We ran PBEsol on Mo_Pt in PtCu3 in Pm-3m (1-in-8 replacement) and found that its substitutional energy is 2.26 eV. We ran LDA on S substituting for O (next to 1 Ge and 2 Zr) in Zr2TiGeO8 in Cmmm (1 in 32) (remark: doubtful: it includes the strain energy of another functional's geometry) and found that its substitutional energy is 4.65 eV. We ran PBEsol on Ba_Sr in SrLa2SnO6 in R-3 (1-in-4 replacement) and found that its substitutional energy is 0.87 eV. When Zn_Sn in cassiterite (stannic oxide) (1-in-8 replacement) is calculated with LAK (remark: doubtful: it includes the strain energy of another functional's geometry), the substitutional energy is 5.28 eV. When As_Sb in Cs2AuSb in Cmcm (1-in-8 replacement) is calculated with PBEsol, the substitutional energy is 0.06 eV. We ran SCAN+rVV10 on Ca_Mg in dimagnesium tricarbide in C2/m (1-in-24 replacement) (remark: doubtful: it includes the strain energy of another functional's geometry) and found that its substitutional energy is -0.59 eV. We ran PBEsol on Cd_Hg in Ag2HgSnSSe3 in Cm (1-in-4 replacement) and found that its substitutional energy is -0.73 eV. When Hf_Ti in Ti2TaCo3 in P4/mmm (1-in-8 replacement) is calculated with MS-PBEl (remark: doubtful: it includes the strain energy of another functional's geometry), the substitutional energy is -1.30 eV. We ran r2SCAN on W substituting for Nb in Hf3NbMo2N6 in R3 (1 in 4) and found that its substitutional energy is 1.59 eV. When Ta_Al (site 2 of 2) in D022 niobium trialuminide (1-in-27 replacement) is calculated with PBEsol, the substitutional energy is 1.99 eV. We ran r2SCAN on Mg substituting for Si (next to 6 Si) in GeSi7 in R-3m (1 in 28) and found that its substitutional energy is 0.00 eV. When Mo_Ni in nickel monosilicide in Pmmn (1-in-16 replacement) is calculated with r2SCAN, the substitutional energy is 1.00 eV.